DFT results

When Mn2Sr5N6 (C2/c, No. 15) is calculated with r2SCAN, the nearest-neighbour bond length d(Mn–N) is 1.77 Å and the nearest-neighbour bond length d(Sr–N) is 2.51 Å.
We ran r2SCAN on Co2CrGa (P4/mmm) and found that its nearest-neighbour bond length d(Co–Cr) is 2.44 Å and its nearest-neighbour bond length d(Co–Ga) is 2.49 Å.
We ran r2SCAN on ordered Mg1.5Zn2.5Ga (C2/c, No. 15) and found that its nearest-neighbour bond length d(Zn–Ga) is 2.54 Å, its shortest Zn–Zn bond length is 2.60 Å and its nearest-neighbour bond length d(Mg–Zn) is 2.79 Å.
We ran r²SCAN+rVV10 on HfTm2Cs2Te6 (C2/m, No. 12) and found that its nearest-neighbour bond length d(Hf–Te) is 2.91 Å, its nearest-neighbour bond length d(Tm–Te) is 3.03 Å and its nearest-neighbour bond length d(Cs–Te) is 3.75 Å.
We ran r2SCAN on Rb2Li14Pd3O14 (Immm) and found that its nearest-neighbour bond length d(Li–O) is 1.86 Å, its nearest-neighbour bond length d(Pd–O) is 2.02 Å and its nearest-neighbour bond length d(Rb–O) is 2.91 Å.
We ran r2SCAN on BiIn3Mg12 (P4/mmm, No. 123) and found that its nearest-neighbour bond length d(Mg–In) is 3.13 Å, its shortest Mg–Mg bond length is 3.13 Å and its nearest-neighbour bond length d(Mg–Bi) is 3.16 Å.
We ran r2SCAN on TiP2S6 (P4_2/m, No. 84) and found that its nearest-neighbour bond length d(P–S) is 2.02 Å and its nearest-neighbour bond length d(Ti–S) is 2.48 Å.
We ran r²SCAN+rVV10 on C7H6O4 (P-1, No. 2) and found that its nearest-neighbour bond length d(H–O) is 0.98 Å, its nearest-neighbour bond length d(C–H) is 1.08 Å, its nearest-neighbour bond length d(C–O) is 1.24 Å and its shortest C–C bond length is 1.38 Å.